First-principles data

Crystal & Case & Theory & Remark & Projectile depth at 1.2 fs [angstrom] & Projectile depth at 7.1 fs [angstrom] & Projectile depth at 13 fs [angstrom] & Projectile depth at 19 fs [angstrom] & Projectile depth at 26.9 fs [angstrom] & Projectile depth at 28.5 fs [angstrom] \\
\hline
Si(111), with one H on each top Si atom, after 5.2 exchanges per nm² of H for Br & one impact of a neutral 25 eV Ar atom, incident along the normal, on a line that passes 0.73 Å from Br 2.2 Å above the top and 0.72 Å from Si at the top, slab at 0 K, depths below the host's highest atom, negative above it & r²SCAN molecular dynamics & one trajectory, not a mean & -5.98 & -5.33 & -4.69 & -4.06 & -3.45 & -3.38 \\